Simulation summary

Crystal  Functional  Remark  Static k value
melt-quenched amorphous PbO–TeO2 (10 mol% PbO, 90 mol% TeO2)  r2SCAN  a learned potential made the glass  25.0
melt-quenched amorphous La2O3–Nb2O5–TiO2 (49.1 mol% La2O3, 32.7 mol% Nb2O5, 18.2 mol% TiO2)  r2SCAN  a learned potential made the glass  23.7
non-crystalline HfScAlON (27.1 at.% Hf, 11.3 at.% Sc, 2 at.% Al, 29.7 at.% O and 29.7 at.% N)  r2SCAN  a learned potential made the glass  23.7
melt-quenched amorphous Si8As27Sb20Se45 (at.%)  r2SCAN  a learned potential made the glass  14.6
amorphous Ge36Se34Te30  r2SCAN  a learned potential made the glass  17.7
melt-quenched amorphous SiO2–MgO–Al2O3 (58.3 mol% SiO2, 37.5 mol% MgO, 4.2 mol% Al2O3)  r2SCAN  a learned potential made the glass  6.19
melt-quenched amorphous SiO2–B2O3–P2O5 (70.1 mol% SiO2, 23.4 mol% B2O3, 6.5 mol% P2O5)  r2SCAN  a learned potential made the glass  3.71
melt-quenched amorphous ZnO–WO3–SiO2 (64 mol% ZnO, 20 mol% WO3, 16 mol% SiO2)  r2SCAN  a learned potential made the glass  10.7
amorphous Si77Zr14Y9 oxynitride with 47% N  r2SCAN  a learned potential made the glass  9.55
melt-quenched amorphous SiO2–Li2O (82.4 mol% SiO2, 17.6 mol% Li2O)  r2SCAN  a learned potential made the glass  5.33
melt-quenched amorphous ZnO–WO3–In2O3 (79.4 mol% ZnO, 14.8 mol% WO3, 5.8 mol% In2O3)  r2SCAN  a learned potential made the glass  14.3
amorphous Ge40S45Te10Se5  r2SCAN  a learned potential made the glass  12.3